Computed values

When delta-niobium mononitride (keeping the ZrN lattice) is calculated with DFT (PBE), the mean nearest-neighbor separation is 2.298 angstrom and the average of the 6 shortest interatomic distances from the Nb site is 2.298 angstrom.
When In<sub>2</sub>Ag<sub>3</sub>Bi<sub>2</sub> (C2/m, #12) (keeping the In<sub>2</sub>Ag<sub>3</sub>Sn<sub>2</sub> lattice) is calculated with DFT (PBE), the mean nearest-neighbor separation is 2.933 angstrom and the average of the 6 shortest interatomic distances from the Bi site is 3.045 angstrom.
When ordered Cd<sub>0.5</sub>Hg<sub>0.5</sub>Se (P3m1, #156) (+1% equibiaxial strain in (0001), other strain components zero) is calculated with r2SCAN meta-GGA, the mean nearest-neighbor separation is 2.685 angstrom, the shortest Se–X distance (X in the first shell) is 2.678 angstrom and the distance from Se to its farthest first-shell neighbor is 2.702 angstrom.
When a sheet of bismuth(III) telluride is calculated with r2SCAN meta-GGA, the mean nearest-neighbor separation is 3.106 angstrom, the thickness t measured between outermost atomic centres is 7.539 angstrom, the unit cell dimension a is 4.405 angstrom and the Te-site bond distance averaged over the first neighbor shell is 3.169 angstrom.
When Mn<sub>2</sub>Co<sub>3</sub>Ni<sub>3</sub> (Pmm2, #25) (+4.5% shear, axes [100] and [001]) is calculated with DFT (PBEsol), the mean nearest-neighbor separation is 2.399 angstrom, the shortest Ni–X distance (X in the first shell) is 2.409 angstrom and the distance from Ni to its farthest first-shell neighbor is 2.513 angstrom.
When a sheet of ordered CrI<sub>0.5</sub>Br<sub>2.5</sub> (in-plane ε<sub>xx</sub> = ε<sub>yy</sub> = +2%) is calculated with DFT (PBEsol), the mean nearest-neighbor separation is 2.515 angstrom, the thickness t measured between outermost atomic centres is 2.998 angstrom, the shortest Cr–X distance (X in the first shell) is 2.488 angstrom and the distance from Cr to its farthest first-shell neighbor is 2.680 angstrom.
We ran DFT (PBE) on trirutile Cr<sub>2</sub>TeO<sub>6</sub> (+1.5% equibiaxial strain in (001), other strain components zero) (remark: not the ground state) and found that its mean nearest-neighbor separation is 1.980 angstrom, its shortest Te–X distance (X in the first shell) is 1.974 angstrom and its distance from Te to its farthest first-shell neighbor is 2.006 angstrom.
We ran DFT (PBEsol) on rock-salt strontia (+2% strain along the [001] axis, no transverse cell relaxation) and found that its mean nearest-neighbor separation is 2.567 angstrom, its shortest O–X distance (X in the first shell) is 2.567 angstrom and its distance from O to its farthest first-shell neighbor is 2.618 angstrom.
When Sr<sub>2</sub>OSe (R-3m, #166) (keeping the Sr<sub>2</sub>OTe lattice) is calculated with DFT (PBE), the mean nearest-neighbor separation is 2.916 angstrom and the average of the 6 shortest interatomic distances from the Se site is 3.142 angstrom.
We ran DFT (PBEsol) on Y<sub>2</sub>Sc<sub>2</sub>InN<sub>5</sub> (R3m, #160) (+1.5% equibiaxial strain in (0001), other strain components zero) and found that its mean nearest-neighbor separation is 2.336 angstrom, its shortest N–X distance (X in the first shell) is 2.275 angstrom and its distance from N to its farthest first-shell neighbor is 2.424 angstrom.
When CrTaS<sub>4</sub> (P-6m2, #187) (keeping the CrTaSe<sub>4</sub> lattice) is calculated with rev-vdW-DF2, the mean nearest-neighbor separation is 2.432 angstrom and the average of the 3 shortest interatomic distances from the S site is 2.432 angstrom.
We ran DFT (PBE) on a sheet of CuCoSeTe (keeping the FeCoSeTe lattice) and found that its mean nearest-neighbor separation is 2.438 angstrom, its thickness t measured between outermost atomic centres is 3.269 angstrom and its average of the 8 shortest interatomic distances from the Cu site is 2.576 angstrom.